First-principles data

Formula	System	Functional	Remark	Result
cation-substituted wurtzite AlN with 25 Mg and 25 Hf atoms per 100 cation sites and the dopants filling neighboring c-plane layers one at a time	unstrained single-domain Al24Mg12Hf12N48 supercell	DFT (LDA)	the same calculation in r2SCAN+rVV10 missed its lab check	piezoelectric constant d33 12.8 pm/V; piezoelectric constant d31 -5.4 pm/V; piezoelectric constant d15 -6.8 pm/V; piezoelectric constant d33,f of a clamped film (along c) 6.99 pm/V
Al/W co-doped tetragonal HfO2 (P42/nmc) with 6.25% Al and 3.12% W on the cation sites	no applied stress, one SQS realization with cell contents Hf29Al2WO64	DFT-HSE06	not checked against measurements; the tetragonal cell is distorted, and is tetragonal only on average	calculated band gap (counting any defect levels) 4.28 eV
additional germanium atom in the amorphous AlN matrix	q = 0, average of the lowest-energy sites of the cells	DFT-r2SCAN	a learned potential made the glass	Bader charge of Ge -0.34 e; net spin moment 0.0 μB
hydroxylated anatase TiO2(001), with 4.7 terminal OH per nm²	surface Ti atom (bonded to 4 O, and to O of the adsorbate; 1.5 Å below the adsorbate-free surface's top heavy atom) beside reacted MeCHO (turned into C2H5O2 (with OH from the slab, on Ti)), coverage 0.78 per nm²	HSE06 ΔSCF on r²SCAN+rVV10 geometries	the real surface's full reconstruction is left out; its calibration, in a metal, may not carry over; other products may be lower; less sure for a transition metal in a compound	core-level Ti 2p3/2 binding energy (from the vacuum level of the adsorbate-free surface, calibrated to one measured line) 463.34 eV
c-In2O3	F interstitial, net spin moment: 1 μB for charge 0, 0 μB for charge -1	DD-r²SCAN	-	mass-weighted displacement ΔQ between the charge states (0/-1) 5.60 amu^½ Å; largest displacement of an atom between the charge states (0/-1) 0.67 Å
5-atom Al cluster on the bare InP(110) surface	most stable configuration found, no reaction with the surface	rev-vdW-DF2	the same calculation in r2SCAN+rVV10 missed its lab check; may include a change of the surface itself; the intact adatom is only metastable; rests on an intact structure that is metastable against reacting with the surface; the flat form isn't level	binding energy per atom against isolated adatoms (positive if bound) 0.41 eV; energy to detach one atom as an isolated adatom 0.51 eV
the gas-phase dissociation ScH(iPr)2 → Sc(iPr)2 + H	-	r²SCAN-D4//ωB97X-D3(BJ)	not checked against measurements	bond dissociation energy at 0 K 3.20 eV
orthorhombic HfO2 (Pbcn, nonpolar) doped with 12.5 cation% Gd and 6.25 anion% F	no applied stress, one SQS realization with cell contents Hf28Gd4O60F4	r²SCAN+rVV10	-	effective coordination number of F 3.1; mean bond length of F 2.229 Å
neutral complex [Zr(C6H5O)(OH)3(H2O)2] in water	distorted octahedral, singlet, ligand bound by 1 phenolic O; ligand, in any protonation state: phenolate	B3LYP-D4/C-PCM with no outer waters	-	bond length from Zr to the ligand's phenolic O 2.043 Å; shortest bond length from Zr to hydroxide 2.015 Å; longest bond length from Zr to hydroxide 2.021 Å; bond length from Zr to water 2.374 Å
baddeleyite (ZrO2)	defect pair of a Ti atom occupying a Zr lattice site and a Sc atom occupying a Zr lattice site, charge 0, spin 1/2, about C1 symmetry, nucleus: Sc with 7 O at 2.12 to 2.34 Å, part of the defect, 2.19 Å from the atom with the most spin	PBEsol on HSE06 geometries	not checked against measurements; a lower, rearranged state exists	quadrupole coupling eQVzz/h of ⁴⁵Sc 14.8 MHz
O diffusion along the bcc Nb Σ5[001](310) STGB	-	DFT-r2SCAN	this method missed its lab check	segregation energy from its most stable site in bulk Nb (negative if bound) -0.10 eV
V_O–H complex near the Si(001)/SiO2 interface	d_int = 5.3 Å (in a-SiO2, from interface #1)	DFT-HSE06	one site in one model; not checked against measurements	passivation reaction energy (negative if exothermic) exchanging atoms with H2 molecules (Fermi level at mid-gap of Si) 1.00 eV
gas-phase ligand exchange Cu(iPr-amd) + SiCl4 → CuCl + SiCl3N(C(CH3)(NCH(CH3)2))(CH(CH3)2)	iPr-amd: N,N'-diisopropylacetamidinate	ωB97M-V//ωB97X-D3(BJ)	not checked against measurements	activation enthalpy at 298 K (from separated reactants, singlet path) -5.1 kJ/mol
bare Al(111) surface	ordered monolayer of the thiol C7H8S (R-SH → RS* + ½ H2, R = benzyl), packing density 4.84 molecules/nm², 2 per supercell	r²SCAN+rVV10 on rev-vdW-DF2 geometries	this kind of calculation missed its lab check; such changes were mostly too negative; a thicker slab binds a little more weakly	change in work function on coating -0.85 eV
bare Ta(110)	N atom (bonded to 2 C, and to 2 Ta of the surface) of intact adsorbed pyridine, coverage 0.81 per nm²	PBEsol ΔSCF on r²SCAN+rVV10 geometries	not checked against measurements	core-level N 1s binding-energy shift (relative to N bonded to 2 C in gaseous pyridine, after adding the adsorbate-free surface's work function) -0.98 eV
SiHCl3* → SiHCl2* + Cl* step on CsCl-type RuSi(110) with Ru/Si termination and a tmm precoverage of 2.1 nm⁻²	0.97 nm² cell, tmm: trimethylenemethane	rev-vdW-DF2	-	Si-Cl distance in the transition state (breaking bond) 2.22 Å; magnitude of the transition state's imaginary frequency (rigid slab) 87 cm-1; net Bader charge on the adsorbate in the transition state -0.29 e; zero-point correction to the forward barrier -0.02 eV
oxygen interstitial close to the amorphous HfO2/amorphous Al2O3 interface	1.9 Å from interface 1 in the amorphous Al2O3 layer, with 1 Al and 2 Hf nearest neighbors at charge +2 versus 2 Al and 1 Hf at charge -2	DFT-HSE06	one site in one model; the defect moves or rebonds away from this site; its depth differs with its charge	net spin moment (charge state +2) 0.00 μB; length of the O atom's shortest bond, to Al (charge state +2) 1.807 Å; intrinsic atomic orbital (IAO) charge of the O atom (charge state +2) -0.81 e
Al cluster of 2 atoms on β-Si3N4(10-10) carrying 4.5 NH2/nm² and 4.5 NH/nm²	without surface reaction	rev-vdW-DF2	the same calculation in r2SCAN+rVV10 missed its lab check; may include a change of the surface itself; an atom lies within the surface	energy of the heaped or upright form less the flat-lying form 0.21 eV
H2 adsorbed on Ru(0001) with an F precoverage of 11.8 nm⁻²	slab area 1.02 × 10⁻¹⁴ cm² per cell	rev-vdW-DF2	-	net Bader charge on the adsorbate 0.01 e; work function change on adsorption -0.01 eV; highest harmonic wavenumber of the adsorbate 4289 cm-1
Si-O hydrolysis in Si(NH2)2(OH)-OSiH3 (SiON cluster model, aqueous, NH3-assisted)	with 3 extra explicit water molecules and 1 M etchant, via an associative route other than the lowest route identified	r²SCAN-D4/SMD//B3LYP-D4	this method missed its lab check	Gibbs energy barrier at 25 °C (largest rise from the reactants or any minimum reached first) 76.0 kJ/mol
clean Si0.75Ge0.25(001)-2×1	band of the symmetric As-H stretch of AsH2 bonded to Si (one mode per cell) at the reacting site after the step AsH3(g) → AsH2* + H* (at the two atoms of one dimer (bare Si and bare Si)), 2.4 nm² cell	DFT-PBEsol	not checked against measurements; the product may have lower forms; rough, from few k-points	infrared intensity (per cell, summed over both in-plane directions) 51 km/mol
gold in place of an ruthenium atom in amorphous Ru50Ti50	averaged over the different sites	PBEsol on r²SCAN geometries	not checked against measurements; a learned potential made the glass	substitution energy (against bulk Au and bulk Ru) 0.11 eV
gas-phase reaction HfCp2Cl2 + Si(NH2)4 → Hf(NH2)CpCl2 + Si(NH2)3(cyclo[CHCHCHCHCH])	second reactant: a molecular model of an amino group; surface modeled: silicon nitride	transition-state theory with Eckart tunneling on ωB97M-V//ωB97X-D3(BJ)	not checked against measurements; another of the model's groups binds in the highest saddle, which may lie too low	log10 of the reaction probability per collision (100 °C, high-pressure limit) -23.4; log10 of the reaction probability per collision (200 °C, high-pressure limit) -20.1; log10 of the reaction probability per collision (300 °C, high-pressure limit) -17.9; log10 of the reaction probability per collision (400 °C, high-pressure limit) -16.4
gaseous BCl2(NC4H8)	name: dichloro(pyrrolidino)borane	B2GP-PLYP-D3(BJ)//ωB97X-D3(BJ)	not checked against measurements; the ion is at best metastable	anion vertical detachment energy 0.67 eV